Computed values

Within DFT-r2SCAN, oxygen vacancy (V_O) close to the interface between amorphous HfO2 and amorphous SiO2 (2.7 Å into the amorphous HfO2 from interface 1, at a site bonded to 3 Hf, Fermi level at the VBM of amorphous HfO2, against O2 molecules) (remark: one site in one model; not checked against measurements) is found to have a defect formation energy in charge state 0 of 6.79 eV.

Within optB88-vdW//rev-vdW-DF2, CH2CH2OH adsorbed on Cl-precovered Rh(111) with 6.0 Cl atoms per nm² (1.01 nm² cell) (remark: the same calculation in rev-vdW-DF2 missed its lab check on clean surfaces) is found to have a ΔE_f (vs. CH4(g), H2O(g), H2(g)) of 1.38 eV and a change in adsorption energy relative to the clean surface (positive = weaker binding) of 0.03 eV.

Within r²SCAN+rVV10//rev-vdW-DF2, the CCHCCHCO adsorbate on Ir(111) (remark: the same calculation in rev-vdW-DF2 missed its lab check) is found to have a ΔE_f (vs. CH4(g), H2O(g), H2(g)) of 6.03 eV.

Within optB88-vdW//rev-vdW-DF2, SiFI adsorbate on Ru/Si-terminated RuSi(110) in the CsCl structure (remark: the same calculation in rev-vdW-DF2 missed its lab check) is found to have a ΔE_form (ref. HF(g), SiH4(g), HI(g), H2(g)) of -3.06 eV.

amorphous InGaZnO4 (quenching rate = 3 K/ps) containing one interstitial N2 molecule (mean over sites beside voids, Fermi level at the conduction band minimum, against N2 gas) was studied in HSE06 (relaxed in HSE06) (remark: a learned potential made the glass; not checked against measurements; without dispersion), where its formation energy in charge state 0 equals 1.38 eV.

CH3C adsorbed on W(110) was studied in r²SCAN+rVV10//rev-vdW-DF2 (remark: the same calculation in rev-vdW-DF2 missed its lab check), where its formation energy relative to CH4(g) and H2(g) equals 0.41 eV.

Within HSE06 (relaxed in HSE06), N_O in amorphous In-Zn oxide (In:Zn = 2:1) (at an O site originally bonded to In at 2.09 Å, In at 2.22 Å, In at 2.25 Å, Zn at 2.47 Å, Fermi level at the conduction band minimum, against ½N2 and ½O2) (remark: a learned potential made the glass; not checked against measurements, and a related check on crystals missed; one site in one model) is found to have a formation energy in charge state +1 of 3.65 eV and a formation energy in charge state 0 of 4.70 eV.

the CH3CH(C)NCHCNCCH2 adsorbate on Ni(111) was studied in optB88-vdW//rev-vdW-DF2 (remark: the same calculation in rev-vdW-DF2 missed its lab check), where its ΔE_f (vs. CH4(g), NH3(g), H2(g)) equals 8.96 eV.